Computed values

With r2SCAN+rVV10, we obtain for one Ar atom in a-InGaZnO<sub>4</sub> (remark: not checked against measurements; a learned potential made the glass; in some cells the gas only turns or shifts at the saddle, or the barrier is only a lower bound for its path, or a lower path may be missing, or the top is approximate, as no saddle converged, or one of the path's saddles is unconfirmed, so the barrier may be too low) a barrier to permeation (highest point of the easiest path through the glass, relative to the free gas, median over 5 cells) of 4.10 eV, a barrier to permeation with zero-point energy (highest point of the easiest path through the glass, relative to the free gas, median over 5 cells) of 4.13 eV, a barrier to diffusion (highest point of the easiest path through the glass, relative to the lowest site, median over 5 cells) of 2.74 eV and a barrier to diffusion with zero-point energy (highest point of the easiest path through the glass, relative to the lowest site, median over 5 cells) of 2.73 eV.